Computed values

orthorhombic ordered Ba<sub>0.5</sub>Sr<sub>0.5</sub>RhCoSn<sub>2</sub> [Imma] was studied in HISS (remark: doubtful: it includes the strain energy of another functional's geometry), where its ΔH<sub>mix</sub> relative to BaRhCoSn<sub>2</sub> (P4/nmm) and SrRhCoSn<sub>2</sub> (P4/nmm) equals 3.688 meV per atom.